First-principles data

Formula  Symmetry  Case  Theory  Remark  Result  experiment
Sc6Zn2CO  Fm-3m  -  r²SCAN  -  volume 17.3 Å³ per atom  -
TeSe2  C2  -  LDA  doubtful: it relaxed to a cell whose proportions differ from the given one's by over 8%  volume 25.7 Å³ per atom  -
BaLa2Se3  P-3m1  -  HSE06  without LO-TO splitting  highest zone-center phonon 187 cm⁻¹  -
γ′-Pt3Al  -  -0.75% [111] uniaxial strain  mBEEF  -  volume 14.1 Å³ per atom  -
NdCuP2  I-4m2  -  GGA-PBEsol  -  formation energy -0.88 eV per atom  -
GaAlSSe2  Cc  ε_biax = -3% in the (001) plane  HSE06  -  lattice constant a 6.425 Å; lattice constant b 11.34 Å; lattice constant c 6.702 Å; density 4.101 g/cm³; mean distance to the nearest neighbour 2.276 Å; shortest distance from Al to its first shell of neighbours 2.181 Å  -
K2MgGeCl6  R-3  -  HSE06  without LO-TO splitting  highest zone-center phonon 270 cm⁻¹  -
In3BAs3Sb  Pmm2  -  HSE06  -  formation energy -0.03 eV per atom  -
Mg2Ni  I4/mcm  -  TPSS  -  formation energy -0.11 eV per atom  Mg2Ni (P6222): formation enthalpy = -51.9 kJ/mol
Zr4PdAg  P4/mmm  -  GGA-PBEsol  -  density of states within about 0.4 eV of the Fermi level 0.638 states/eV per atom  -
Ag3SO4F  P-43m  -  optPBE-vdW  -  hole mass (harmonic mean over directions) 1.406 m_e  -
Ag2CuMg  Pmm2  -  r²SCAN  without LO-TO splitting  highest zone-center phonon 255 cm⁻¹  -
Pd4Zn3Al  I4/mmm  -  LDA  -  density of states within about 0.2 eV of the Fermi level 0.325 states/eV per atom  -
WV4C5  P-6m2  using the WMo4C5 cell parameters  AM05  -  magnetic moment 0.00 μB per atom  -
B2 TiRh  Pm-3m  -  r²SCAN  -  density 8.484 g/cm³; mean distance to the nearest neighbour 2.676 Å; lattice constant a 3.090 Å; mean distance from the Ti site to its 8 nearest neighbours 2.676 Å  a = 3.126 Å (CsCl type, 1273 K, X-ray diffraction); TiRh (phase not stated): density = 8.31 g/cm³
magnesium metaphosphate  P-31m  -  GGA-PBEsol  without LO-TO splitting  highest zone-center phonon 893 cm⁻¹  -
Y4ZnGe3  P4/mmm  -  r²SCAN  -  density 5.893 g/cm³; mean distance to the nearest neighbour 3.094 Å; lattice constant a 4.804 Å; lattice constant c 7.801 Å; mean distance from the Ge site to its 8 nearest neighbours 3.094 Å  -
PtZnAg2  P-6m2  -  GGA-PBEsol  -  formation energy -0.05 eV per atom  -
YNi2Ge  P6_3/mmc  -  r²SCAN  -  formation energy -0.61 eV per atom  -
chalcopyrite magnesium silicon arsenide  I-42d  +1.8% shear deformation between [001] and [100]  r²SCAN  -  static dielectric constant 10.8  -
K2MnCl4Br2  I4/mmm  -1.2% biaxial strain in the (001) plane  LDA  -  largest spin moment on one atom 2.746 μB  -
TiIr  Cmmm  ε_biax = -0.75% in the (001) plane  r²SCAN  -  longest distance from Ir to its first shell of neighbours 3.061 Å; strain normal to the (001) plane 0.487 %  -
ordered Cd0.25Hg0.5Zn0.25Te  R3m  -  GGA-PBEsol  -  formation energy -0.25 eV per atom  -
ordered Sr0.5Ba0.5CuAs  P-3m1  -  r²SCAN  -  volume 23.7 Å³ per atom  -
Nb2VZn  P4/mmm  -  r²SCAN  -  formation energy -0.03 eV per atom  -
Ca2HfZrSb4  P2/m  -  HSE06  -  density of states within about 0.2 eV of the Fermi level 0.142 states/eV per atom; shear modulus (Hill average) 33.92 GPa; Young's modulus (Hill average) 85.30 GPa; Poisson's ratio (Hill average) 0.257; longitudinal speed of sound in a polycrystal 4.092 km/s; transverse speed of sound in a polycrystal 2.339 km/s  -
InHBrI  R3m  -  TASK  -  density of states within about 0.2 eV of the Fermi level 0.550 states/eV per atom; mean Fermi velocity 3.721 10⁵ m/s  -
NaAgCdPbO4  I-4  -  MACE-MPA-0 (machine-learned potential)  -  formation energy -0.99 eV per atom  -
Au2HgCl2Br2  C2  -  r²SCAN  -  mean distance from the Au site to its 4 nearest neighbours 2.788 Å  -
CoCu3  C2/m  -  r²SCAN  doubtful  volume 11.3 Å³ per atom  -
B11 TiAu  P4/nmm  +3.38% shear strain between [110] and [001]  GGA-PBEsol  -  density of states within about 0.2 eV of the Fermi level 0.521 states/eV per atom; mean Fermi velocity 4.134 10⁵ m/s; energy relative to the unstrained cell 5.774 meV/atom; shear stress 3.358 GPa  -
RhCu5  Cmmm  +5.4% shear deformation between [100] and [001]  GGA-PBEsol  without LO-TO splitting  highest zone-center phonon 277 cm⁻¹  -